Simulation summary

Compound & Space group & Case & Functional & Volumetric strain [%] \\
\hline
strontium chromium nitride Sr3CrN3 & P63/m, hexagonal & at p = 10 GPa & DFT-PBE & -12.56 \\
mercury zinc sulfide HgZnS2 & R3m, rhombohedral & at p = 6 GPa & DFT-PBE & -8.260 \\
hcp magnesium & P63/mmc, hexagonal & at p = 4 GPa & DFT-r2SCAN & -8.060 \\
zinc copper tin oxide ZnCu2SnO4 & P4mm, tetragonal & at p = 6 GPa & rev-vdW-DF2 & -13.51 \\
BaAl2ZrO6 & P4/mmm & at 5 GPa & DFT-PBEsol & -2.330 \\
Ba3TaTi2O9 & P4/mmm & at 3 GPa & DFT-r2SCAN & -1.644 \\
Ruddlesden-Popper Sr2TiO4 & I4/mmm & at 4 GPa & DFT-r2SCAN & -2.659 \\
TaRuCoAl & P4mm & at 4 GPa & DFT-PBEsol & -1.703 \\
GeSc2Se2Te2 & I-4m2, tetragonal & at p = 1 GPa & DFT-PBEsol & -1.632 \\
wurtzite MgTe & P63mc & at 3 GPa & DFT-PBEsol & -6.869 \\
zinc indium tin oxide ZnIn2SnO6 & P-6m2, hexagonal & at p = 4.5 GPa & DFT-PBE & -3.021 \\
hafnium zirconium nitride Hf3Zr2N5 & R-3m, rhombohedral & at p = 4 GPa & DFT-r2SCAN & -1.404 \\
lead cadmium telluride PbCdTe2 & I4/mcm, tetragonal & at p = 4.5 GPa & DFT-r2SCAN & -8.491 \\
Al4Te2SeS & P3m1 & at 2 GPa & PBE+D3(BJ) & -5.663 \\
V-Fe-Au compound V2FeAu & P4/mmm, tetragonal & at p = 12 GPa & DFT-PBEsol & -5.265 \\
yttrium scandium aluminum nitride YScAlN3 & I4mm, tetragonal & at p = 12 GPa & DFT-PBE & -6.069 \\